Simulation summary

crystal	case	theory	remark	result
amorphous Ga-Zn oxide (Ga:Zn = 1:2)	O atom (bonded to 4 Zn; 3.01 Å from the defect) at an O vacancy with one H 3.9 Å away (charge -1; as H on metal; the missing O was bonded to 4 Zn; the metals nearest to the vacant site are Zn at 1.6 Å, Zn at 1.8 Å, Zn at 1.9 Å, Zn at 2.1 Å and Zn at 2.9 Å)	r²SCAN	not checked against measurements; a learned potential made the glass; it may ionize in a larger cell; metals trap two of the electrons, and in HSE06 such forms are almost never as stable as charge +1; without the cell's charged background, about 0.2 eV higher per unit of positive charge; with the core hole its sign may differ	initial-state O 1s binding-energy shift (relative to its element's mean in the defect-free film) -0.64 eV; initial-state O 1s binding-energy shift (relative to the same atom without the defect) -0.26 eV
amorphous indium gallium oxide with an atomic In:Ga ratio of 1:2	O atom (bonded to 3 Ga; 2.16 Å from the defect) at an O vacancy (charge +2; the missing O was bonded to 1 In and 2 Ga; nearest metals Ga at 1.7 Å, Ga at 2.0 Å, In at 2.5 Å, Ga at 3.0 Å and Ga at 3.0 Å)	r²SCAN	not checked against measurements; a learned potential made the glass; without the cell's charged background, about 0.2 eV higher per unit of positive charge; with the core hole its sign may differ	initial-state O 1s binding-energy shift (relative to its element's mean in the defect-free film) -0.10 eV; initial-state O 1s binding-energy shift (relative to the same atom without the defect) 0.50 eV
amorphous In-Ga-Zn-O (In:Ga:Zn = 10:1:1)	O atom (bonded to 2 In and 1 Ga; 3.12 Å from the defect) at an O vacancy holding two H (charge +2; as one H on metal and a hydroxyl; the missing O was bonded to 3 In and 1 Ga; nearest metals Ga at 1.8 Å, In at 2.2 Å, In at 2.5 Å, In at 2.8 Å and In at 3.6 Å)	r²SCAN	not checked against measurements; a learned potential made the glass; includes a lasting rearrangement of the glass; without the cell's charged background, about 0.2 eV higher per unit of positive charge; with the core hole its sign may differ	initial-state O 1s binding-energy shift (relative to its element's mean in the defect-free film) -0.20 eV; initial-state O 1s binding-energy shift (relative to the same atom without the defect) -0.03 eV
amorphous indium zinc oxide with an atomic In:Zn ratio of 2:1	O atom (neighbours In at 2.00 Å (which has 4 O), In at 2.08 Å (5 O), In at 2.11 Å (5 O)), defect-free, melt-quenched sample 7	r²SCAN	not checked against measurements; a learned potential made the glass	initial-state O 1s binding-energy shift (relative to its element's mean in the defect-free film) -0.10 eV
amorphous In-Ga-Zn-O (In:Ga:Zn = 3:1:1)	O atom (bonded to 2 In and 3 Zn; to 2 In and 2 Zn without the defect; 3.58 Å from the defect) at interstitial H (charge -1; as H on metal; nearest metals Zn at 1.7 Å, In at 1.8 Å, Zn at 2.8 Å, Ga at 3.1 Å and In at 3.2 Å)	r²SCAN	not checked against measurements; a learned potential made the glass; usually not the lowest form at this charge; without the cell's charged background, about 0.2 eV higher per unit of positive charge; with the core hole its sign may differ	initial-state O 1s binding-energy shift (relative to its element's mean in the defect-free film) -0.53 eV; initial-state O 1s binding-energy shift (relative to the same atom without the defect) 0.35 eV
amorphous indium gallium oxide with an atomic In:Ga ratio of 1:5	O atom (bonded to 1 In and 2 Ga; 3.72 Å from the defect) at an O vacancy holding two H (charge +2; as one H on metal and a hydroxyl; the missing O was bonded to 1 In and 2 Ga; nearest metals Ga at 1.8 Å, Ga at 1.9 Å, In at 2.5 Å, Ga at 3.2 Å and Ga at 3.6 Å)	r²SCAN	not checked against measurements; a learned potential made the glass; without the cell's charged background, about 0.2 eV higher per unit of positive charge; with the core hole its sign may differ	initial-state O 1s binding-energy shift (relative to its element's mean in the defect-free film) 0.21 eV; initial-state O 1s binding-energy shift (relative to the same atom without the defect) 0.14 eV
amorphous InGaZnO4 (cooled at 3 K/ps)	O atom (bonded to 2 In and 1 Ga; 3.47 Å from the defect) at interstitial H (charge +1; as a hydroxyl; nearest metals Ga at 2.4 Å, Zn at 2.5 Å, In at 2.9 Å, Zn at 3.0 Å and Ga at 3.3 Å)	r²SCAN	not checked against measurements; a learned potential made the glass; without the cell's charged background, about 0.2 eV higher per unit of positive charge; with the core hole its sign may differ	initial-state O 1s binding-energy shift (relative to its element's mean in the defect-free film) -0.28 eV; initial-state O 1s binding-energy shift (relative to the same atom without the defect) -0.03 eV
In2O3 in the amorphous phase	O atom (bonded to 4 In; 2.73 Å from the defect) at an O vacancy holding two H (charge 0; as two H on metals; the missing O was bonded to 4 In; nearest metals In at 2.0 Å, In at 2.2 Å, In at 2.3 Å, In at 2.4 Å and In at 3.3 Å)	r²SCAN	not checked against measurements; a learned potential made the glass; with the core hole its sign may differ	initial-state O 1s binding-energy shift (relative to its element's mean in the defect-free film) -0.07 eV; initial-state O 1s binding-energy shift (relative to the same atom without the defect) -0.10 eV
amorphous In-Ga-Zn-O (In:Ga:Zn = 1:4:1)	O atom (bonded to 2 Ga and 1 Zn; 2.85 Å from the defect) at an O vacancy with one H 3.1 Å away (charge -1; as H on metal; the missing O was bonded to 3 Ga; the metals nearest to the vacant site are Ga at 1.6 Å, Ga at 2.3 Å, Ga at 2.6 Å, Ga at 3.0 Å and Zn at 3.2 Å)	r²SCAN	not checked against measurements; a learned potential made the glass; it may ionize in a larger cell; metals trap two of the electrons, and in HSE06 such forms are almost never as stable as charge +1; includes a lasting rearrangement of the glass; without the cell's charged background, about 0.2 eV higher per unit of positive charge; with the core hole its sign may differ	initial-state O 1s binding-energy shift (relative to its element's mean in the defect-free film) 0.16 eV; initial-state O 1s binding-energy shift (relative to the same atom without the defect) 0.08 eV
amorphous In-Ga-Zn-O (In:Ga:Zn = 1:2:1)	O atom (bonded to 1 In, 1 Ga and 1 Zn; 2.73 Å from the defect) at interstitial H (charge -1; as H on metal; nearest metals Zn at 1.7 Å, Ga at 1.9 Å, Zn at 2.4 Å, Ga at 2.5 Å and In at 3.4 Å)	r²SCAN	not checked against measurements; a learned potential made the glass; usually not the lowest form at this charge; without the cell's charged background, about 0.2 eV higher per unit of positive charge; with the core hole its sign may differ	initial-state O 1s binding-energy shift (relative to its element's mean in the defect-free film) -0.24 eV; initial-state O 1s binding-energy shift (relative to the same atom without the defect) -0.08 eV
amorphous In-Ga-Zn-O (In:Ga:Zn = 3:1:2)	O atom (bonded to 2 In and 1 Ga; 3.48 Å from the defect) at interstitial H (charge +1; as a hydroxyl; nearest metals Zn at 2.3 Å, Zn at 2.5 Å, Zn at 2.8 Å, Ga at 3.1 Å and Zn at 3.1 Å)	r²SCAN	not checked against measurements; a learned potential made the glass; without the cell's charged background, about 0.2 eV higher per unit of positive charge; with the core hole its sign may differ	initial-state O 1s binding-energy shift (relative to its element's mean in the defect-free film) -0.04 eV; initial-state O 1s binding-energy shift (relative to the same atom without the defect) -0.01 eV
amorphous In-Zn oxide (In:Zn = 1:1)	O atom (bonded to 4 Zn; 3.69 Å from the defect) at interstitial H (charge -1; as a hydroxyl; nearest metals In at 2.6 Å, Zn at 2.6 Å, In at 2.6 Å, In at 2.9 Å and Zn at 2.9 Å)	r²SCAN	not checked against measurements; a learned potential made the glass; metals trap two of the electrons, and in HSE06 such forms are almost never as stable as charge +1; includes a lasting rearrangement of the glass; without the cell's charged background, about 0.2 eV higher per unit of positive charge; with the core hole its sign may differ	initial-state O 1s binding-energy shift (relative to its element's mean in the defect-free film) -0.16 eV; initial-state O 1s binding-energy shift (relative to the same atom without the defect) -0.17 eV